DFT results

1. the reaction BHI* → BH* + I* on Mo(110): harmonic transition-state theory on optB88-vdW//rev-vdW-DF2 (remark: the same calculation in rev-vdW-DF2 missed its lab check on barriers; no saddle, as the path falls straight to the products) log₁₀ of the forward rate constant kf (s⁻¹) at 200 °C 12.1, log₁₀ of the forward rate constant kf (s⁻¹) at 300 °C 12.1, log₁₀ of the forward rate constant kf (s⁻¹) at 400 °C 12.1, lg(k_rev/s⁻¹) at 300 °C, site-normalised, unit coverages 3.4
2. the reaction Ru(cyclo[C(CH2)CHCHCHCH])(MeCp)* → Ru(MeCp)* + cyclo[C(CH2)CHCHCHCH]* on Ru(0001): harmonic transition-state theory on optB88-vdW//rev-vdW-DF2 (remark: the same calculation in rev-vdW-DF2 missed its lab check on barriers) log₁₀ of the forward rate constant kf (s⁻¹) at 200 °C 13.0, log₁₀ of the forward rate constant kf (s⁻¹) at 300 °C 13.1, log₁₀ of the forward rate constant kf (s⁻¹) at 400 °C 13.1, lg(k_rev/s⁻¹) at 300 °C, site-normalised, unit coverages 4.0
3. the reaction Mo(NH)(CO)* → MoN(CO)* + H* on Mo/N-terminated β-Mo2N(001): harmonic transition-state theory on rev-vdW-DF2 (remark: this method missed its lab check on barriers) log₁₀ of the forward rate constant kf (s⁻¹) at 200 °C 1.8, log₁₀ of the forward rate constant kf (s⁻¹) at 300 °C 3.8, log₁₀ of the forward rate constant kf (s⁻¹) at 400 °C 5.2, lg(k_rev/s⁻¹) at 300 °C, site-normalised, unit coverages 3.8
4. surface reaction CH2NH2_ads → CHNH2_ads + H_ads on tetragonal MoSi2(110) terminated by both Mo and Si atoms: harmonic transition-state theory on optB88-vdW//rev-vdW-DF2 (remark: the same calculation in rev-vdW-DF2 missed its lab check on barriers) log₁₀ of the forward rate constant kf (s⁻¹) at 200 °C 4.0, log₁₀ of the forward rate constant kf (s⁻¹) at 300 °C 5.4, log₁₀ of the forward rate constant kf (s⁻¹) at 400 °C 6.5, lg(k_rev/s⁻¹) at 300 °C, site-normalised, unit coverages 6.3
5. CF2C(O)CHC(CF3)O_ads → CF3CCHC(CF2)O_ads + O_ads on aluminum-terminated theta-phase CuAl2(001): harmonic transition-state theory on optB88-vdW//rev-vdW-DF2 (remark: the same calculation in rev-vdW-DF2 missed its lab check on barriers; further bonds break past the saddle) log₁₀ of the forward rate constant kf (s⁻¹) at 200 °C 11.0, log₁₀ of the forward rate constant kf (s⁻¹) at 300 °C 11.4, log₁₀ of the forward rate constant kf (s⁻¹) at 400 °C 11.7, lg(k_rev/s⁻¹) at 300 °C, site-normalised, unit coverages -2.8
6. Rh(CH3)(PF3)2(a) → Rh(PF3)2(a) + CH3(a) on the rhodium (111) surface: harmonic transition-state theory on r2SCAN+rVV10//rev-vdW-DF2 (remark: the same calculation in rev-vdW-DF2 missed its lab check on barriers; DFT didn't follow the whole path; the slab's lower magnetic state isn't used) log₁₀ of the forward rate constant kf (s⁻¹) at 200 °C 10.5, log₁₀ of the forward rate constant kf (s⁻¹) at 300 °C 10.8, log₁₀ of the forward rate constant kf (s⁻¹) at 400 °C 11.0, lg(k_rev/s⁻¹) at 300 °C, site-normalised, unit coverages 10.4
7. Al(acac)(CH3)* → Al(CH3)* + acac* on the Al/Ni-terminated NiAl(110) surface, acac: acetylacetonate: harmonic transition-state theory on rev-vdW-DF2 (remark: this method missed its lab check on barriers; DFT didn't follow the whole path) log₁₀ of the forward rate constant kf (s⁻¹) at 200 °C 2.5, log₁₀ of the forward rate constant kf (s⁻¹) at 300 °C 4.3, log₁₀ of the forward rate constant kf (s⁻¹) at 400 °C 5.5, lg(k_rev/s⁻¹) at 300 °C, site-normalised, unit coverages 10.6
8. elementary step SiH3F* + * → SiH3* + F* on C54-TiSi2(111) with Si termination: harmonic transition-state theory on r2SCAN+rVV10//rev-vdW-DF2 (remark: the same calculation in rev-vdW-DF2 missed its lab check on barriers; the saddle has no imaginary mode on a rigid slab) log₁₀ of the forward rate constant kf (s⁻¹) at 200 °C 5.6, log₁₀ of the forward rate constant kf (s⁻¹) at 300 °C 6.8, log₁₀ of the forward rate constant kf (s⁻¹) at 400 °C 7.5, lg(k_rev/s⁻¹) at 300 °C, site-normalised, unit coverages 7.4, base-10 logarithm of the reactive sticking coefficient at 300 °C -4.7
9. the reaction CH3NCH2* → CH2NCH2* + H* on Si-terminated PtSi(011) (axes b < a < c): harmonic transition-state theory on rev-vdW-DF2 (remark: this method missed its lab check on barriers; the barrier may be too low, as DFT didn't follow the whole path) log₁₀ of the forward rate constant kf (s⁻¹) at 200 °C 1.0, log₁₀ of the forward rate constant kf (s⁻¹) at 300 °C 2.9, log₁₀ of the forward rate constant kf (s⁻¹) at 400 °C 4.3, lg(k_rev/s⁻¹) at 300 °C, site-normalised, unit coverages 5.5, base-10 logarithm of the reactive sticking coefficient at 300 °C 0.0
10. step from cyclo[CCHCH(O)CHCH]* and O* (initial state) to cyclo[CCCH(O)CHCH]* and OH* (final state) on the Ir(211) facet: harmonic transition-state theory on RPBE//rev-vdW-DF2 log10 of the site-normalized forward rate constant in s⁻¹ at unit coverages, 200 °C -6.4, log10 of the site-normalized forward rate constant in s⁻¹ at unit coverages, 300 °C -3.0, log10 of the site-normalized forward rate constant in s⁻¹ at unit coverages, 400 °C -0.5, lg(k_rev/s⁻¹) at 300 °C, site-normalised, unit coverages -0.9
11. cyclo[CH(SiCl)CHCHCHCH]* → Cp(ads) + SiCl* on the Si-terminated (111) surface of CoSi2: harmonic transition-state theory on r2SCAN+rVV10//rev-vdW-DF2 (remark: the same calculation in rev-vdW-DF2 missed its lab check on barriers) log₁₀ of the forward rate constant kf (s⁻¹) at 200 °C 5.1, log₁₀ of the forward rate constant kf (s⁻¹) at 300 °C 6.6, log₁₀ of the forward rate constant kf (s⁻¹) at 400 °C 7.7, lg(k_rev/s⁻¹) at 300 °C, site-normalised, unit coverages 2.8
12. Ni(CO)4* dissociation to Ni(CO)3* + CO* on Si-precovered NiSi(111) (Ni/Si termination, 2.6 Si adatoms nm⁻²), cell cross-section 1.16 nm^2: harmonic transition-state theory on rev-vdW-DF2 (remark: this method missed its lab check on clean surfaces' barriers; only an estimate, as no saddle converged; may be too fast, as any rise to the separated fragments isn't counted) log₁₀ of the forward rate constant kf (s⁻¹) at 200 °C 4.5, log₁₀ of the forward rate constant kf (s⁻¹) at 300 °C 5.8, log₁₀ of the forward rate constant kf (s⁻¹) at 400 °C 6.7, base-10 logarithm of the reactive sticking coefficient at 300 °C -7.2